Compound, Space group, Method, Theoretical energy gap [eV]
GaRhLi2, "F-43m, No. 216", SCAN+rVV10, 0.00